diffusion Monte Carlo on cohesion (with LDA's fixed nodes, against r2SCAN+rVV10) gives stibioclaudetite (SbAsO3) a DMC correction to the cohesive energy of -0.19 eV atom⁻¹.

diffusion Monte Carlo on cohesion (with LDA's fixed nodes, against r2SCAN) predicts that SrAsF5 (Pbcm, #57) has a DMC correction to the cohesive energy of -0.03 eV atom⁻¹.